Computed values

Within GGA-PBEsol, Nb₂WSi₃C₆ in P3m1 is found to have a density of states within about 0.4 eV of the Fermi level of 0.285 states/eV per atom.
SrMg₂Li₆ in Immm was studied in r²SCAN, where its density equals 1.263 g/cm³, its mean distance to the nearest neighbour equals 2.811 Å, its lattice constant a equals 5.232 Å, its lattice constant b equals 6.603 Å, its lattice constant c equals 13.54 Å and its mean distance from the Li site to its first shell of neighbours equals 2.976 Å.
Within TM, HfAl₂F₈ in C2/m is found to have a hole mass (harmonic mean over directions) of 1.946 m_e.
C12H16CdN2S8 in C2/m was studied in PET-OMAD-S+D3(BJ) (machine-learned potential), where its volume equals 12.7 Å³ per atom.
Within PBEsol+D3, AuS₂Cl in C222₁ (+1% uniaxial strain along [100], other dimensions held) is found to have a mean electron effective mass of 0.45 electron masses.
Within GGA-PBEsol, alpha-magnesium pyrophosphate is found to have a mean electronic relative permittivity of 2.747 and a long-wavelength refractive index (mean over directions) of 1.657. In experiments on it, the refractive index is 1.604 (monoclinic, at 589 nm, anisotropic crystal).
NaBiTi₂O₆ (sodium bismuth titanate) in R3 (+1.2% biaxial strain in the (0001) plane) was studied in GGA-PBEsol, where its volume equals 11.8 Å³ per atom.
Within r²SCAN, WZrSiGe₃ in C2 is found to have a density of states within about 0.2 eV of the Fermi level of 0.229 states/eV per atom.
C14H18Br2At2N2 in P-1 (-1.5% uniaxial strain along [100]) was studied in r²SCAN, where its lattice constant a equals 7.613 Å, its lattice constant b equals 8.413 Å, its lattice constant c equals 8.788 Å, its density equals 2.627 g/cm³, its mean distance to the nearest neighbour equals 1.298 Å and its shortest distance from N to its first shell of neighbours equals 1.351 Å.
TiV₄Mo in F-43m was studied in GGA-PBEsol, where its Poisson's ratio (Hill average) equals 0.417, its longitudinal speed of sound in a polycrystal equals 5.954 km/s, its transverse speed of sound in a polycrystal equals 2.250 km/s and its elastic Debye temperature equals 315.1 K.
Within GGA-PBEsol, Nb2Co7 in C2/m (+1.6% biaxial strain in the (100) plane) is found to have a net magnetic moment of 0.67 μB per atom.
Within r²SCAN+D3(BJ), Bi₂TeSeS in C2/m (remark: doubtful: it includes the strain energy of another functional's geometry) is found to have a formation energy of -0.41 eV per atom.
Ti2MoSe2Te4 in P3m1 was studied in OFR2, where its density of states within about 0.2 eV of the Fermi level equals 0.296 states/eV per atom.
IrMn₃Ag₂ in Pm was studied in optB88-vdW, where its net magnetic moment equals 0.56 μB per atom.
Ba₃Al₂In₄ in C2/m (at 1.5 GPa) was studied in GGA-PBEsol, where its density of states within about 0.2 eV of the Fermi level equals 0.503 states/eV per atom.
VMnAl₂ in P4/mmm (-3% biaxial strain in the (001) plane) was studied in HSE06, where its calculated band gap equals 0.00 eV.